First-principles data

* AlSi2B4O5N4(OH) in P-1: G0W0 with the Bethe-Salpeter equation (from r2SCAN) lowest direct excitonic transition energy from G₀W₀ and the Bethe–Salpeter equation 5.70 eV, computed binding energy of the exciton associated with the optical gap 1.28 eV
* zinc metasilicate ilmenite: G0W0 with the Bethe-Salpeter equation (from r2SCAN) lowest direct excitonic transition energy from G₀W₀ and the Bethe–Salpeter equation 6.73 eV, computed binding energy of the exciton associated with the optical gap 0.38 eV
* 15R-SiC in R3m: G0W0 with the Wannier-Mott model (from r2SCAN) (remark: with the binding by the Wannier-Mott model) lowest direct excitonic transition energy from G₀W₀ and the Bethe–Salpeter equation 4.55 eV
* orthorhombic AgCdVO4 in Pnma: G0W0 with the Bethe-Salpeter equation (from r2SCAN) lowest direct excitonic transition energy from G₀W₀ and the Bethe–Salpeter equation 3.17 eV
* rhombohedral CsK3SeS in R-3m: G0W0 with the Bethe-Salpeter equation (from r2SCAN) lowest direct excitonic transition energy from G₀W₀ and the Bethe–Salpeter equation 3.38 eV, computed binding energy of the exciton associated with the optical gap 0.56 eV
* B3 aluminum phosphide: G0W0 with the Wannier-Mott model (from r2SCAN) (remark: with the binding by the Wannier-Mott model) lowest direct excitonic transition energy from G₀W₀ and the Bethe–Salpeter equation 4.43 eV
* PbGe2O5 in P21/c: G0W0 with the Bethe-Salpeter equation (from r2SCAN) lowest direct excitonic transition energy from G₀W₀ and the Bethe–Salpeter equation 4.99 eV, computed binding energy of the exciton associated with the optical gap 0.78 eV
* triclinic HfTiO4 (hafnium titanate) in P-1: G0W0 with the Bethe-Salpeter equation (from r2SCAN) lowest direct excitonic transition energy from G₀W₀ and the Bethe–Salpeter equation 4.40 eV, computed binding energy of the exciton associated with the optical gap 0.92 eV
* monoclinic TlBa2LaHf4O12 in Pm: G0W0 with the Bethe-Salpeter equation (from r2SCAN) lowest direct excitonic transition energy from G₀W₀ and the Bethe–Salpeter equation 4.86 eV, computed binding energy of the exciton associated with the optical gap 0.40 eV
* orthorhombic Ac4O3I4 in Pmm2: G0W0 with the Bethe-Salpeter equation (from r2SCAN) lowest direct excitonic transition energy from G₀W₀ and the Bethe–Salpeter equation 1.51 eV, computed binding energy of the exciton associated with the optical gap 0.26 eV
* tetragonal Na3O(N3) in P4/mbm: G0W0 with the Bethe-Salpeter equation (from r2SCAN) lowest direct excitonic transition energy from G₀W₀ and the Bethe–Salpeter equation 3.41 eV, computed binding energy of the exciton associated with the optical gap 0.99 eV
* cubic Mg3ZnO4 in Pm-3m: G0W0 with the Bethe-Salpeter equation (from r2SCAN) lowest direct excitonic transition energy from G₀W₀ and the Bethe–Salpeter equation 6.06 eV, computed binding energy of the exciton associated with the optical gap 0.32 eV
* cubic perovskite strontium metasilicate: G0W0 with the Bethe-Salpeter equation (from r2SCAN) lowest direct excitonic transition energy from G₀W₀ and the Bethe–Salpeter equation 6.32 eV, computed binding energy of the exciton associated with the optical gap 0.30 eV
* monoclinic LiMgCdGaO4 in P2/m: G0W0 with the Bethe-Salpeter equation (from r2SCAN) lowest direct excitonic transition energy from G₀W₀ and the Bethe–Salpeter equation 4.43 eV, computed binding energy of the exciton associated with the optical gap 0.31 eV
* trigonal Dy4O5S in P-3m1: G0W0 with the Bethe-Salpeter equation (from r2SCAN) (remark: 4f levels left out) lowest direct excitonic transition energy from G₀W₀ and the Bethe–Salpeter equation 4.80 eV, computed binding energy of the exciton associated with the optical gap 0.37 eV
* LiBaAl3N4 in P42/m: G0W0 with the Bethe-Salpeter equation (from r2SCAN) lowest direct excitonic transition energy from G₀W₀ and the Bethe–Salpeter equation 3.85 eV, computed binding energy of the exciton associated with the optical gap 0.33 eV
* O3-NaScO2: G0W0 with the Bethe-Salpeter equation (from r2SCAN) lowest direct excitonic transition energy from G₀W₀ and the Bethe–Salpeter equation 6.37 eV, computed binding energy of the exciton associated with the optical gap 1.24 eV
* DyICl2 in C2/m: G0W0 with the Bethe-Salpeter equation (from r2SCAN) (remark: 4f levels left out) lowest direct excitonic transition energy from G₀W₀ and the Bethe–Salpeter equation 4.85 eV, computed binding energy of the exciton associated with the optical gap 1.30 eV